Computed values

We ran HSE06+D3 on CH4 (I-43m) (under 1.5 GPa pressure) (remark: doubtful: the pseudopotential, basis or grid may have caused an error) and found that its volumetric mass density is 0.699 g cm⁻³. We ran r²SCAN on ScInSe2 (C2/m) and found that its volumetric mass density is 5.077 g cm⁻³, its average nearest-neighbor distance ⟨dNN⟩ is 2.868 Å, its a-axis length is 6.774 Å, its b is 3.911 Å, its length of lattice vector c is 7.844 Å and its conventional unit-cell parameter β is 90.01 °. When Ta4N3 (I4/mmm) is calculated with r²SCAN, the volumetric mass density is 15.38 g cm⁻³, the average nearest-neighbor distance ⟨dNN⟩ is 2.169 Å, the a-axis length is 4.387 Å, the length of lattice vector c is 8.594 Å and the average distance from the Ta site to its first coordination shell is 2.199 Å. When Ag7Ni (Fm-3m) is calculated with GGA-PBEsol, the volumetric mass density is 10.64 g cm⁻³, the average nearest-neighbor distance ⟨dNN⟩ is 2.821 Å, the a-axis length is 7.979 Å and the mean Ni-site bond distance (CN = 12) is 2.821 Å.